AsGaNi₂ (#31), +2% [010] uniaxial strain by DFT-PBEsol → calculated electronic band gap 0.00 eV
MgZn6O7 (Imm2), +1% biaxial strain in the (001) plane by DFT-PBE → volume per atom 12.4 Å³ per atom